Computed values

optB88-vdW gives the (110) surface of Fe5CoPt4 (space group Pmmm) (4.3 Å film) an average DOS within approximately ±0.2 eV of the Fermi level of 0.961 states/eV per atom, a degree of spin polarisation around EF of -68.65 % and a maximum local spin moment of 3.162 μ_B.

TM gives a V_Sc× center (4-fold site) in scandium bismuth sulfide Sc₄BiS₂ (space group P2₁/m) (28-site supercell) an average DOS within approximately ±0.4 eV of the Fermi level of 0.602 states/eV per atom.

r2SCAN meta-GGA gives LaYAuSi3 (space group Fmmm) a unit-cell parameter a of 8.211 Å, a unit-cell parameter b of 8.660 Å and a unit cell dimension c of 14.30 Å.

DFT (PBEsol) gives Li substituting for Ga (next to 5 Ga) in CePdGa6 (space group P4/mmm) (1 in 24) a unit-cell parameter a of 4.289 Å, a unit cell dimension c of 7.888 Å, a mean distance between the dopant and its 5 nearest neighbours of 2.404 Å and a change in average atomic volume of -0.706 %.

r2SCAN meta-GGA gives the (100) surface of CuAl2AsSe2 (space group I-4m2) (9.9 Å film) a vacuum work function of 4.58 eV.

rMS-RPBEl predicts that Ir6Te15Se (space group P1) (middle pair) has an average DOS within approximately ±0.4 eV of the Fermi level of 0.325 states/eV per atom.

HSE06 hybrid DFT gives Cl substituting for Te in Ag2HgGeS3Te (space group Cm) (1 in 4) a ΔE_sub of 0.08 eV.

HSEsol gives a neutral Ba vacancy in BaPt4In (space group F-43m) (24-atom cell) an average DOS within approximately ±0.4 eV of the Fermi level of 0.446 states/eV per atom.

BLYP predicts that a Nᵢ× center in TiZrCSe (space group P6̄m2) (32-site supercell) has an average DOS within approximately ±0.4 eV of the Fermi level of 0.336 states/eV per atom.

r2SCAN meta-GGA predicts that a V_O× center (site 3 of 3) in barium tin oxide BaSn₂O₃ (space group Pca2₁) (24-site supercell, all Δμ = 0 relative to the elemental phases) has a formation energy E_f of 4.32 eV.

DD-PBE0 gives an Oᵢ× center in yttrium iridium oxide Y₆IrO₁₂ (space group R3̄) (38-site supercell) a theoretical widest gap in the density of states around EF of 2.697 eV, a theoretical occupied-unoccupied gap of 1.974 eV, a cell spin magnetic moment of 6 μ_B and a maximum local spin moment of 1.435 μ_B.

HSE06 hybrid DFT predicts that ordered GeS₀.₃₇₅Se₀.₆₂₅ (space group Pm) has a theoretical widest gap in the density of states around EF of 1.463 eV and a theoretical occupied-unoccupied gap of 1.463 eV.

HISS predicts that MgHg3SeTe3 (space group R3m) has a theoretical energy band gap of 0.42 eV.

HSE06 hybrid DFT predicts that Cu2AlBSe4 (space group I-4) has a ΔHf of -0.51 eV atom⁻¹.

DFT-LDA predicts that Ti₂CuAl₃ intermetallic (space group P3m1) has an average DOS within approximately ±0.4 eV of the Fermi level of 0.722 states/eV per atom.

PBEsol+DMFT gives VFe₈ intermetallic (space group I4/mmm) a highest long-lived on-site d-electron moment in the paramagnetic (PM) phase of 1.829 μ_B and a largest unscreened (instantaneous) d-shell local moment of 2.379 μ_B.

DFT (PBEsol) gives Au substituting for Si (next to 6 Co and 3 Ti) in TiCoSi (space group P-62m) (1 in 9) a unit-cell parameter a of 5.942 Å, a unit cell dimension c of 3.778 Å, a mean distance between the dopant and its 9 nearest neighbours of 2.531 Å and a change in average atomic volume of 2.161 %.

DFT (PBEsol) predicts that the (010) surface of Cs2CaCd2S4 (space group C2/m) (8.4 Å film) has an E_vac − E_CBM of 2.68 eV.

r2SCAN meta-GGA gives a P_O center in LiNbO3-type lithium metatantalate (1 of 24 replaced) a ΔE_sub of 7.83 eV.

DFT (PBEsol) gives Ge2Bi2Se5 (space group Cm) an atomic volume of 26.4 Å³ per atom.

r2SCAN+SOC gives Pb substituting for Bi in Sr5Bi3 (space group P63/mcm) (1 in 12) (remark: doubtful: it includes the strain energy of another functional's geometry) a ΔE_sub of 0.75 eV.

r2SCAN meta-GGA predicts that GaAl4P4As (space group Cm) has a unit-cell parameter a of 12.92 Å, a unit-cell parameter b of 3.897 Å and a unit cell dimension c of 9.540 Å.

r2SCAN meta-GGA gives an In_Pd center (13-fold site) in lanthanum rhodium palladium boride La₂Rh₂Pd₄B (space group P4/mmm) (1 of 16 replaced) a unit-cell parameter a of 4.309 Å, a unit cell dimension c of 8.311 Å, a ⟨dNN⟩ at the dopant site of 2.617 Å and a change in average atomic volume of 1.280 %.

DFT (PBEsol) gives the (001) surface of IrSbAs (space group P21/c) (11.7 Å film) a surface energy per unit area of 1.31 J/m².

DFT (PBEsol) gives a (101̄1) slab of GST-124 (space group R3̄m) (11.0 Å slab) a surface energy per unit area of 0.35 J/m².

optPBE-vdW gives Ca₂IrPd₃Sn₄ intermetallic (space group P4̄m2) an average DOS within approximately ±0.4 eV of the Fermi level of 0.472 states/eV per atom.

r2SCAN meta-GGA gives a (001) slab of ordered Ge₀.₄Si₀.₆ (space group C2/c) (film thickness: 9.3 Å, termination: H) a surface energy referenced to the bulk and molecular H₂ of 0.303 J/m².

r2SCAN meta-GGA gives a Si_As center in SrAsH (space group P2₁/m) (1 of 16 replaced) a unit-cell parameter a of 4.372 Å, a unit-cell parameter b of 4.795 Å, a unit cell dimension c of 6.468 Å, a ⟨dNN⟩ at the dopant site of 1.554 Å and a change in average atomic volume of 0.240 %.

rigid-ion Morse (force field) gives Zn₂GeSi₂O₈ (space group C2/m) (remark: doubtful: it relaxed to a cell whose proportions differ from the given one's by over 8%) a bulk modulus of 143 GPa.

r2SCAN meta-GGA gives the lanthanum iridium cobalt silicide LaIrCoSi₂ (space group I4̄m2) an average DOS within approximately ±0.4 eV of the Fermi level of 0.485 states/eV per atom.

r2SCAN+D3(BJ) gives As substituting for Se (site 3 of 3) in a sheet of In4Se3S (1 in 12) a cell spin magnetic moment of 1 μ_B and a maximum local spin moment of 0.339 μ_B.

sX-LDA predicts that a (010) slab of InAgSeTe (space group Cc) (13.3 Å slab) has a theoretical minimum direct energy gap of 1.361 eV.